Calculated properties

Compound, Symmetry, Case, Functional, Remark, Energy per atom referenced to the P3m1-ordered phase with 13% unlike pairs [meV atom⁻¹]
WSSe, P3m1, "P3m1 chemical order, 20% hetero-pairs", GFN1-xTB (tight binding), doubtful: it relaxed to a cell whose proportions differ from the given one's by over 8%, 10.74